| Formula | Case | Method | Remark | Result |
|---|---|---|---|---|
| HfO$_2$/GaN(0001) interface with a nearby nitrogen vacancy | depth 4.1 Å in GaN, interface 1 = Ga-polar (0001) GaN meeting HfO$_2$, 4 Ga nearest neighbours | HSE06 | one site in one model; this method missed its lab check | isotropic hyperfine coupling constant A$_{iso}$ of the 69Ga nucleus with the most spin density, charge state +2 120.3 MHz |
| O on N's site with added H near the interface of Al2SiO5 on GaN(0001) | 4.1 Å inside GaN from interface 1, Al$_2$SiO$_5$/GaN on the (0001) Ga face | HSE06 | one site in one model; this method missed its lab check | isotropic hyperfine coupling constant A$_{iso}$ of the 69Ga nucleus with the most spin density, charge state +1 2968.5 MHz |
| V_As near the HfO$_2$/GaAs(001) interface (Ga-terminated GaAs) | 4.7 Å into the GaAs from interface 1, the upper cation-terminated (001) face of GaAs against HfO$_2$, site bonded to 4 Ga | HSE06 | one site in one model; this method missed its lab check | isotropic hyperfine coupling constant A$_{iso}$ of the 69Ga nucleus with the most spin density, charge state +2 675.6 MHz |
| an As vacancy near the interface of Al2O3 on In0.5Ga0.5As(110) | 5.0 Å into the In0.5Ga0.5As from interface 1, the upper (110) face of In0.5Ga0.5As against Al2O3, at a site bonded to 2 Ga + 2 In | HSE06 | one site in one model; this method missed its lab check | isotropic hyperfine coupling constant A$_{iso}$ of the 69Ga nucleus with the most spin density, charge state 0 1495.5 MHz |